Ag2BaF6 [P-31m, No. 162] by r²SCAN → net magnetization 0.22 μB/atom
Ge6Os7Yb4 [Im-3m, No. 229] by r²SCAN → net magnetization 0.00 μB/atom
Ce6O19Pa4 [Cm, No. 8] by r²SCAN → net magnetization 0.21 μB/atom
Ag3MnCl7 [Cm] by r²SCAN+U+rVV10 → net magnetization 0.27 μB/atom